Compound; Case; Theory; Remark; Difference in gas-referenced transition-state energy between the covered and clean surfaces (covered − clean) [eV]
decomposition of surface-bound N₂O to surface-bound NO and N on Mo(110) with 2.9 coadsorbed (CH₃)₃CN per nm²; periodic surface cell of 1.75 square nanometres; optB88-vdW//rev-vdW-DF2; "the same calculation in rev-vdW-DF2 missed its lab check on clean surfaces' barriers; the clean surface's cell may differ in width; the clean surface's value is doubtful"; 0.04
the reaction Ru(C6H6)(chd)* + O* → Ru(cyclo[CCHCHCHCHCH])(chd)* + OH* on Ru(10-15) precovered with 5.9 O per nm²; 1.69 nm² cell, chd: 1,3-cyclohexadiene; r²SCAN+rVV10//rev-vdW-DF2; "the same calculation in rev-vdW-DF2 missed its lab check on clean surfaces' barriers; the layer rearranges into a higher form than its reference, and a lower one may exist; the search may have missed a lower arrangement of the layer; the clean surface's cell may differ in width"; 1.83